Calculated properties

derived from DFT (r2SCAN) predicts that orthorhombic K2AgVS4 [Fddd] has a band gap of the r2SCAN run from which G0W0 starts of 1.58 eV.
derived from DFT (r2SCAN) gives monoclinic Cs3Na2Al3TiF18 [Cm] (start: r²SCAN) a band gap of the r2SCAN run from which G0W0 starts of 5.06 eV.
derived from DFT (r2SCAN) predicts that triclinic Rb4Ti2NH2OF15 [P1] (start: r²SCAN) has a band gap of the r2SCAN run from which G0W0 starts of 2.96 eV.
derived from DFT (r2SCAN) predicts that hexagonal LuTa7O19 [P-6c2] has a band gap of the r2SCAN run from which G0W0 starts of 3.81 eV.
derived from DFT (r2SCAN) gives monoclinic K5Ag6TbCu2F32 [P2] (remark: 4f levels left out) a band gap of the r2SCAN run from which G0W0 starts of 1.91 eV.
derived from DFT (r2SCAN) gives hexagonal LiNO3 [P6122] (start: r²SCAN) a band gap of the r2SCAN run from which G0W0 starts of 4.17 eV.
derived from DFT (r2SCAN) gives K8Sr2W4ReO20(AsO4) [P1] (start: r²SCAN) a band gap of the r2SCAN run from which G0W0 starts of 2.54 eV.
derived from DFT (r2SCAN) gives Y6ZnGe2S14 [P3] a band gap of the r2SCAN run from which G0W0 starts of 2.52 eV.